Task: estimate the PET-MAD-S 1.6 (machine-learned potential) result for trigonal C2In2TaTi3 in P3m1.
Answer: formation energy -0.8 eV per atom

Task: estimate the MACE-MPA-0 (machine-learned potential) result for Mn3Co2 in C2/c.
Answer: formation energy 0.0 eV per atom

Task: estimate the DFT (LDA) result for orthorhombic Al4CuMo2Ni in Amm2 (remark: doubtful: it includes the strain energy of another functional's geometry).
Answer: formation energy -0.2 eV per atom

Q: What does PET-OMat-S (machine-learned potential) give for tetragonal AlAu2InTi2 in P-4m2?
A: The formation energy is -0.4 eV per atom.

Task: estimate the hybrid DFT (HSE06) result for tetragonal AlPt4Zn3 in I4/mmm.
Answer: formation energy -0.9 eV per atom

Task: estimate the optB86b-vdW result for Rb4KNaLi2Te4 in I-42m (remark: doubtful: it includes the strain energy of another functional's geometry).
Answer: formation energy -1.0 eV per atom

Q: What does r2SCAN+D3(BJ) give for tetragonal Al4AsInP4 in I-4 (remark: doubtful: it includes the strain energy of another functional's geometry)?
A: The formation energy is -0.6 eV per atom.

Task: estimate the revTPSS result for MoWAl6 in C2/m (remark: doubtful: it includes the strain energy of another functional's geometry).
Answer: formation energy -0.2 eV per atom